Calculated properties

We ran binary-encounter-Bethe (BEB) theory on G0W0 levels//ωB97X-D3(BJ) on gaseous InMe2(NSi2H6) (name: (disilylamido)dimethylindium) (remark: not checked against measurements) and found that its total electron-impact ionization cross section at 70 eV is 22.0 Å², its total electron-impact ionization cross section at 100 eV is 21.0 Å², its total electron-impact ionization cross section at 200 eV is 16.4 Å², its total electron-impact ionization cross section at 500 eV is 9.57 Å² and its total electron-impact ionization cross section at 1000 eV is 5.80 Å².

We ran binary-encounter-Bethe (BEB) theory on G0W0 levels//ωB97X-D3(BJ) on gaseous PHEt (name: ethylhydridophosphorus) (remark: not checked against measurements) and found that its total electron-impact ionization cross section at 70 eV is 10.4 Å², its total electron-impact ionization cross section at 100 eV is 9.80 Å², its total electron-impact ionization cross section at 200 eV is 7.46 Å², its total electron-impact ionization cross section at 500 eV is 4.23 Å² and its total electron-impact ionization cross section at 1000 eV is 2.53 Å².